Calculated properties

Ti2Pt3Zn2 (space group #166) was studied in HSE, where its theoretical band gap equals 0.00 eV.